Simulation summary

We ran r2SCAN on a (110)-oriented tetragonal LaC2 surface (5.5 Å film) and found that its mean distance to the closest neighbouring atom is 1.742 angstrom, its z_max − z_min of the slab's atomic positions is 2.785 angstrom and its shortest interatomic distance is 1.293 angstrom.
We ran PBEsol on a (100)-oriented PtGeSe surface [Pca21] (12.0 Å film) and found that its mean distance to the closest neighbouring atom is 2.422 angstrom, its z_max − z_min of the slab's atomic positions is 10.64 angstrom and its shortest interatomic distance is 2.312 angstrom.
When a (11-20)-oriented BeTiB surface [P-6m2] (8.2 Å film) is calculated with PBE, the mean distance to the closest neighbouring atom is 2.012 angstrom, the z_max − z_min of the slab's atomic positions is 6.716 angstrom and the shortest interatomic distance is 1.814 angstrom.
When a (101) film of GeO2 (about 7 Å thick, with Se for the outermost O) is calculated with LDA, the mean distance to the closest neighbouring atom is 1.969 angstrom, the thickness between the outermost atoms is 7.829 angstrom and the substituent–host nearest-neighbor distance in the film is 2.340 angstrom.
When a (101)-oriented Zr4AuP surface [P4/mcc] (4.1 Å film) is calculated with PBEsol, the mean distance to the closest neighbouring atom is 2.654 angstrom, the z_max − z_min of the slab's atomic positions is 2.513 angstrom and the shortest interatomic distance is 2.585 angstrom.
When a (010)-oriented BeCd2SSe2 surface [Imm2] (6.1 Å film) is calculated with PBE, the mean distance to the closest neighbouring atom is 2.363 angstrom, the z_max − z_min of the slab's atomic positions is 4.005 angstrom and the shortest interatomic distance is 2.261 angstrom.
We ran PBE+D3(BJ) on a 2D sheet of TaS2 [R-3m] (3 layers) and found that its mean distance to the closest neighbouring atom is 2.467 angstrom, its thickness between the outermost atoms is 15.01 angstrom and its mean layer spacing is 5.957 angstrom.
We ran PBEsol on a (110)-oriented cubic InN surface (7.1 Å film) and found that its mean distance to the closest neighbouring atom is 2.098 angstrom, its z_max − z_min of the slab's atomic positions is 5.380 angstrom and its shortest interatomic distance is 2.057 angstrom.
We ran PBE on a (11-20)-oriented PbMgSeTe surface [R3m] (8.5 Å film) and found that its mean distance to the closest neighbouring atom is 2.710 angstrom, its z_max − z_min of the slab's atomic positions is 7.491 angstrom and its shortest interatomic distance is 2.560 angstrom.
When a (100)-oriented TiO2-II surface [Pbcn] (9.0 Å film) is calculated with LDA, the mean distance to the closest neighbouring atom is 1.834 angstrom, the z_max − z_min of the slab's atomic positions is 8.786 angstrom and the shortest interatomic distance is 1.765 angstrom.
When the (010) surface of In2Ga2AlP5 [Imm2] (6.0 Å film) is calculated with PBEsol, the mean distance to the closest neighbouring atom is 2.398 angstrom, the z_max − z_min of the slab's atomic positions is 4.505 angstrom and the shortest interatomic distance is 2.342 angstrom.
We ran PBE on the (110) surface of Co [Fm-3m] (12.4 Å film) and found that its mean distance to the closest neighbouring atom is 2.419 angstrom, its z_max − z_min of the slab's atomic positions is 10.94 angstrom and its shortest interatomic distance is 2.363 angstrom.